Compound, Symmetry, Case, Method, Harmonic wavenumber ν̃ [cm⁻¹]
wurtzite gallium nitride, P6₃mc, "nearest-neighbor Liᵢ–B_Ga pair, charge +1, Cs symmetry, local vibrational mode: the highest of 9", PBEsol at r2SCAN's lattice, 854